Calculated properties

Crystal & Space group & Case & Theory & Remark & ΔE$_{f}$ [eV] \\
\hline
In2AlP3 & C222 & neutral P vacancy (next to 1 Al and 3 In), 24-atom cell, from the pure elements & MS2 & doubtful: it includes the strain energy of another functional's geometry & 3.00 \\
WTi$_{2}$C$_{2}$Si & No. 156 & neutral missing silicon atom (v$_{Si}$) (next to 3 Ti and 3 W), 48-atom cell, from the pure elements & PBEsol & - & 1.83 \\
Zr$_{2}$TiNb$_{3}$N$_{6}$ & No. 156 & neutral missing zirconium atom (v$_{Zr}$) (site 2 of 2), 48-atom cell, from the pure elements & SevenNet-0 (machine-learned potential) & - & 2.88 \\
La$_{4}$AlSn$_{3}$ & No. 25 & neutral missing lanthanum atom (v$_{La}$) (next to 7 Sn), 32-atom cell, from the pure elements & MACE-MPA-0 (machine-learned potential) & - & 2.50 \\
Ga$_{6}$Ge$_{5}$ & No. 167 & neutral germanium-on-gallium antisite defect (Ge$_{Ga}$), 44-atom cell, Ga-rich & SCAN & doubtful: it includes the strain energy of another functional's geometry & 0.49 \\
Cu3Ga3Se2Te4 & Cc & neutral Te-on-Se antisite (site 2 of 2), 24-atom cell, from the pure elements & optB88-vdW & doubtful: it includes the strain energy of another functional's geometry & 0.70 \\
Sc$_{5}$ZrSb$_{6}$ & No. 12 & neutral missing scandium atom (v$_{Sc}$) (site 2 of 3), 48-atom cell, from the pure elements & HSE06 & doubtful: it includes the strain energy of another functional's geometry & 2.92 \\
GeSi$_{6}$C$_{6}$Sn & No. 8 & neutral tin interstitial (Sn$_{i}$), 28-atom cell, from the pure elements & PBEsol & - & 8.06 \\
PdAuBi$_{6}$ & No. 148 & neutral bismuth-on-gold antisite defect (Bi$_{Au}$), 32-atom cell, from the pure elements & TM & doubtful: it includes the strain energy of another functional's geometry & 0.35 \\
Ga7P3AsSb3 & P1 & neutral P vacancy (site 1 of 3), 42-atom cell, from the pure elements & r2SCAN+D4 & doubtful: it includes the strain energy of another functional's geometry & 3.52 \\
La3PdSn3Ge2 & P31m & neutral Pd-on-Ge antisite, 27-atom cell, from the pure elements & PBEsol & - & -0.58 \\
K2AgCuF6 & I4/mmm & neutral He interstitial, 30-atom cell, from the pure elements & PBEsol & - & 0.65 \\
Hf$_{4}$NbN$_{4}$ & No. 87 & neutral hafnium-on-niobium antisite defect (Hf$_{Nb}$), 36-atom cell, from the pure elements & HSE06 & doubtful: it includes the strain energy of another functional's geometry & -0.30 \\
La$_{3}$Rh$_{9}$B$_{2}$Ge & No. 164 & neutral missing boron atom (v$_{B}$), 30-atom cell, from the pure elements & SevenNet-l3i5 (machine-learned potential) & doubtful: it relaxed to a cell whose proportions differ from the given one's by over 8% & 1.32 \\
Mg$_{7}$In$_{2}$Ga & No. 156 & neutral missing magnesium atom (v$_{Mg}$) (next to 3 Ga, 3 In and 8 Mg), 40-atom cell, from the pure elements & MACE-MPA-0 (machine-learned potential) & - & -0.03 \\
SrCaPt & No. 216 & neutral calcium-on-strontium antisite defect (Ca$_{Sr}$), 48-atom cell, from the pure elements & SCAN+rVV10 & doubtful: it includes the strain energy of another functional's geometry & -0.17 \\
ZnGa$_{2}$S$_{2}$Te$_{2}$ & No. 1 & neutral missing zinc atom (v$_{Zn}$), 35-atom cell, from the pure elements & LDA & doubtful: it includes the strain energy of another functional's geometry & 2.28 \\
Pb₃SSeTe & P3m1, No. 156 & neutral antisite Pb on the Te sublattice (site 1 of 2), 36 atoms per supercell, pure elements as reference & LDA & doubtful: it includes the strain energy of another functional's geometry & 2.29 \\
PbFCl-type CaHCl & No. 129 & neutral missing chlorine atom (v$_{Cl}$), 48-atom cell, from the pure elements & HSE06 & doubtful: it includes the strain energy of another functional's geometry & 4.38 \\
SnZr$_{2}$MoS$_{8}$ & No. 12 & neutral zirconium interstitial (Zr$_{i}$), 24-atom cell, from the pure elements & mBEEF & doubtful: it includes the strain energy of another functional's geometry & -3.10 \\
CaZn & No. 63 & neutral hydrogen interstitial (H$_{i}$), 24-atom cell, Ca-rich & SOGGA11 & doubtful: it includes the strain energy of another functional's geometry & 0.00 \\
Sc$_{4}$Pd$_{2}$AgIn & No. 166 & neutral scandium-on-indium antisite defect (Sc$_{In}$), 32-atom cell, from the pure elements & HSE06 & doubtful: it includes the strain energy of another functional's geometry & 1.71 \\
Hf$_{3}$ZrS$_{5}$Te$_{3}$ & No. 156 & neutral tellurium-on-sulfur antisite defect (Te$_{S}$) (site 1 of 5), 48-atom cell, from the pure elements & rev-vdW-DF2 & doubtful: it includes the strain energy of another functional's geometry & 1.48 \\
Pt5Se7Te3 & P3m1 & neutral Pt vacancy (site 2 of 5), 45-atom cell, from the pure elements & r2SCAN+D3(BJ) & doubtful & 2.36 \\
Sr$_{3}$Ta$_{2}$TiO$_{9}$ & No. 164 & neutral missing tantalum atom (v$_{Ta}$), 30-atom cell, from the pure elements & r2SCAN & - & 5.38 \\
TiMoS$_{3}$Se & No. 160 & neutral missing molybdenum atom (v$_{Mo}$), 24-atom cell, from the pure elements & rev-vdW-DF2 & - & 5.39 \\
Ni$_{3}$Bi$_{2}$Se$_{2}$ & No. 199 & neutral nickel-on-selenium antisite defect (Ni$_{Se}$), 28-atom cell, from the pure elements & LDA & doubtful: it includes the strain energy of another functional's geometry & 2.75 \\
La$_{2}$YLuO$_{6}$ & No. 14 & neutral lanthanum-on-yttrium antisite defect (La$_{Y}$), 40-atom cell, from the pure elements & MS-PBEl & doubtful: it includes the strain energy of another functional's geometry & 1.21 \\
Mo$_{4}$S$_{2}$Se$_{5}$Te & No. 6 & neutral tellurium-on-molybdenum antisite defect (Te$_{Mo}$) (next to 2 S, 3 Se and 1 Te), 24-atom cell, from the pure elements & r2SCAN+D3(BJ)+SOC & doubtful: it includes the strain energy of another functional's geometry & 5.57 \\
InAl$_{2}$N$_{2}$As & No. 8 & neutral missing aluminum atom (v$_{Al}$) (site 1 of 4), 36-atom cell, from the pure elements & r2SCAN & doubtful: a label or description may not fit the structure that was computed & 3.08 \\
Ti$_{4}$MoCu$_{3}$ & No. 123 & neutral missing copper atom (v$_{Cu}$) (next to 6 Cu and 8 Ti), 32-atom cell, from the pure elements & SevenNet-0 (machine-learned potential) & - & 0.89 \\
Hf$_{2}$Cu$_{2}$Ga & No. 127 & neutral copper interstitial (Cu$_{i}$), 30-atom cell, from the pure elements & r2SCAN & - & 0.83 \\